Computed values

The (010) surface of Ta2O5 (Pmmn) (19.7 Å film) was studied in optB86b-vdW (remark: doubtful: it includes the strain energy of another functional's geometry), where its surface formation energy equals 0.93 J/m².
Within DFT (LDA), a (010)-oriented TiZrN surface (Cmmm) (15.4 Å film) (remark: doubtful: it includes the strain energy of another functional's geometry) is found to have a surface formation energy of 2.81 J/m².
Within PBEsol+D3(BJ), a (110)-oriented AlSb surface (13.2 Å film) (remark: doubtful: it includes the strain energy of another functional's geometry) is found to have a surface formation energy of 0.83 J/m².
Within DFT (r2SCAN), the (11-20) surface of NaYS2 (R-3m) (4.0 Å film) is found to have a surface formation energy of 0.77 J/m².